## one Ru atom on free-standing monolayer 1H-WS2 with one S vacancy in the upper face
rev-vdW-DF2 on r2SCAN+rVV10 geometries results
remark: the same calculation in r2SCAN+rVV10 missed its lab check
E$_{ads}$ at the most favorable site, referenced to the isolated atom, positive for binding: 4.98 eV
energy at the top of the pass-through barrier, relative to the atom far from the sheet: -0.32 eV
energy of the lowest-energy site referenced to the adatom on the pristine sheet: -2.11 eV
energy change from an adatom on the pristine sheet to the transition state for crossing the sheet: 2.55 eV

## zinc oxide (ZnO), Au-for-Zn substitution (Au$_\text{Zn}$), charge +2, spin 1/2, about Cs symmetry, nucleus: O with 1 Au at 2.02 Å and 3 Zn at 2.02 to 2.05 Å, 2.79 Å from the atom with the most spin
DFT-HSE06 results
isotropic part of the ¹⁷O hyperfine tensor: -0.95 MHz
b(¹⁷O) in A∥ = a + 2b: -3.84 MHz
¹⁷O quadrupolar coupling constant C$_{Q}$: -6.58 MHz
quadrupolar asymmetry parameter η$_{Q}$: 0.08
N↑ − N↓ in the atom's Voronoi cell: 0.012 electrons
p-orbital spin population in the atom's PAW sphere: 0.012 electrons

## InN [P63mc], Ge on N's site at the I1 stacking fault on (0001), charge -1
DFT-r2SCAN results
remark: not checked against measurements
dopant segregation energy at the site closest to the fault plane, taken from the side of the polar fault with the lower dopant energy, negative values meaning segregation is favored: -0.084 eV

## substitutional Sn impurity at a lattice site 2.1 Å beneath the (0001) surface of Ru
rev-vdW-DF2 results
remark: this method missed its lab check on pure metals
substitutional defect formation energy with chemical potentials from solid α-Sn and solid Ru: 0.84 eV
solute segregation energy (zero at the corresponding site 4.2 Å deep, negative where this site is more stable): 0.02 eV

## gallium nitride (GaN), Mo interstitial defect (Mo$_\text{i}$), net spin 3 μB at charge +3 and 2 μB at charge +2
HISS results
remark: this method missed its lab check
E(3+/2+) - E$_{VBM}$: 1.96 eV
E$_{CBM}$ - E(3+/2+): 2.09 eV

## the gas-phase dissociative electron attachment e⁻ + H3PO4 → PO(OH)2⁻ + OH, parent molecule: phosphoric acid
r2SCAN-D4//ωB97X-D3(BJ) results
remark: not checked against measurements
0 K thermochemical limit for the reaction: 2.77 eV

## aqueous cleavage of the Si-Si bond of SiH3-SiH3 (a cluster model of silicon) by acid hydrolysis with H3O⁺, 3 further explicit waters, etchant at 1 mol/L, direct path with no adduct
ωB97M-V/SMD//B3LYP-D4 results
remark: this method missed its lab check; probably too high, as the hydronium must stay beside the bond
electronic energy of the pre-reaction complex with respect to the separated reactants: -16.1 kJ mol⁻¹
electronic energy of the transition state relative to the separated reactants (Si-O forms, Si-Si breaks and 2 H transfers): 122.6 kJ/mol
electronic energy of the product complex relative to the isolated reactants: -79.4 kJ mol⁻¹

## amorphous InGaZnO4 (cooled at 270 K/ps), Zn atom (neighbours O at 1.86, 1.88 and 1.89 Å; nearest metal Zn at 3.09 Å; 2.22 Å from the defect) at an O vacancy (charge +2; the missing O was bonded to 1 Ga and 2 Zn; nearest metals Zn at 2.2 Å, Zn at 2.4 Å, Ga at 2.5 Å, Ga at 2.7 Å and Ga at 2.7 Å)
HSE06 on r2SCAN geometries results
remark: such values missed their lab check; a learned potential made the glass; includes a lasting rearrangement of the glass
⁶⁷Zn quadrupolar coupling constant C_Q: 60.0 MHz
η$_{Q}$: 0.07

## α-quartz silica [P3$_{2}$21, no. 154], As-for-Si substitution complexed with a S-for-O substitution (As$_\text{Si}$–S$_\text{O}$), charge +1
DFT-r2SCAN results
atoms-in-molecules (AIM) charge of one oxygen atom 2.2 Å from the defect's center: -1.34 e
atoms-in-molecules (AIM) charge of one oxygen atom 2.3 Å from the defect's center: -1.33 e
atoms-in-molecules (AIM) charge of one oxygen atom 2.4 Å from the defect's center: -1.32 e
atoms-in-molecules (AIM) charge of one silicon atom 2.7 Å from the defect's center: 3.13 e
atoms-in-molecules (AIM) charge of one oxygen atom 3.1 Å from the defect's center: -1.61 e
atoms-in-molecules (AIM) charge of one silicon atom 3.2 Å from the defect's center: 3.23 e

## H* transfer to an acac ligand of Rh(acac)2* giving Rh(acac)* + Hacac* on Rh(211), Hacac: acetylacetone (enol), acac: acetylacetonate
harmonic transition-state theory on rev-vdW-DF2 results
remark: this method missed its lab check on barriers; only an estimate, as no saddle converged
base-10 logarithm of the per-site forward rate constant in s⁻¹ at 200 °C and unit coverages: -4.1
base-10 logarithm of the per-site forward rate constant in s⁻¹ at 300 °C and unit coverages: -1.2
base-10 logarithm of the per-site forward rate constant in s⁻¹ at 400 °C and unit coverages: 0.9
log10 of the reverse rate constant in s⁻¹ at 300 °C, per site at unit coverages: -0.7

## shorted capacitor of wurtzite Al0.67Sc0.33N (0001) on Pt(111) and under Al(111), 8 cation planes thick, ordered alloy with zigzag chains of the rarer cation, fcc Pt and fcc Al strained to fit the film, abrupt single-domain model, polarized away from the top interface
spin-polarized r2SCAN+rVV10 on geometries relaxed without spin results
remark: the same calculation in HSE06 missed its lab check; an electrode reconstructed
electron Schottky barrier height with polarization pointing away from the interface: 1.08 eV
φ$_{Bn}$ at the interface where P points from the film into the electrode: 2.26 eV
p-type Schottky barrier with polarisation pointing away from the interface: 2.39 eV
p-type Schottky barrier with polarisation pointing towards the interface: 1.21 eV

## amorphous In-Ga-Zn oxide (In:Ga:Zn = 1:3:2), O atom (bonded to 2 Ga and 1 Zn; 2.81 Å from the defect) at an O vacancy holding one H (charge +1; as H on metal; the missing O was bonded to 2 Ga and 1 Zn; nearest metals Ga at 2.0 Å, Ga at 2.0 Å, Zn at 2.9 Å, Ga at 3.2 Å and Ga at 3.3 Å)
LAK on r2SCAN geometries results
remark: such values missed their lab check; a learned potential made the glass
¹⁷O quadrupole coupling C_Q (eQV_zz/h): 5.03 MHz

## Ir [Fm-3m], interstitial S
DFT-r2SCAN results
remark: not checked against measurements
relative formation energy of S (most stable site = 0): 2.47 eV

## gaseous Hf(NHMe)(OMe)3⁻, doublet, anion of: trimethoxo(methylamido)hafnium
ωB97X-D3(BJ) results
remark: the ion is at best metastable
hafnium–nitrogen distance: 2.084 Å
distance from the Hf centre to the nearest ligand O atom: 1.982 Å
longest Hf(center)–O(ligand) distance: 2.002 Å
smallest N–Hf–O bond angle: 91 °
maximum N-Hf-O angle: 117 °
O-Hf-O bond angle (min.): 95 °

## aqueous species Ni(C$_{2}$H$_{5}$O$_{7}$P$_{2}$)(H$_{2}$O)$_{4}$⁻, octahedral, triplet, ligand bound by 2 phosphoryl O, protonated at alcohol O and phosphoryl O; ligand, in any protonation state: 1-hydroxyethane-1,1-diphosphonate
B3LYP-D4/C-PCM with no outer waters results
O–H bond length for the most positively charged H: 0.971 Å
vibrational zero-point energy: 514.8 kJ mol⁻¹
ligancy of Ni: 6

## pristine AlN(10$\bar{1}$0) surface, etch step Cl2(g) → Cl (on 1 Al and 1 N) + Cl (on 1 Al) (Cl2 breaking its Cl-Cl bond), 0.93 nm² cell
r2SCAN+rVV10 results
remark: not checked against measurements; no saddle was found; the barrier from the intact adsorbed state is unknown
ΔE‡ relative to the initial state: 0.00 eV